## a 3-atom In cluster on α-cristobalite SiO2(101) with 2.4 OSiMe3 and 2.4 OH per nm², lowest form found, unreacted with the surface
r2SCAN+rVV10 results
remark: this method missed its lab check; may include a change of the surface itself; an atom lies within the surface
binding energy per atom against free atoms (positive if bound): 1.26 eV

## 4-atom platinum nucleus on the clean RuO2(110) surface, lowest form found, unreacted with the surface
DFT-PBEsol results
remark: the same calculation in r2SCAN+rVV10 missed its lab check; the program warned about an electronic state; the slab's magnetism may be an artefact
binding energy per atom against free atoms (positive if bound): 4.95 eV